oxygen vacancy with incorporated nitrogen near the interface of amorphous SiO₂ on amorphous InGaZnO₄, model 2, at a depth of 0.5 Å in amorphous InGaZnO₄ from interface 1 by r2SCAN meta-GGA (remark: one site in one model; shallow levels aren't counted; a charge that is stable in HSE06 wasn't tried in r2SCAN) → stable defect charge at E_F − E_V = 0, with E_V that of a-InGaZnO₄ 0.00 e, q at E_F = E_CBM of amorphous InGaZnO₄ -1 e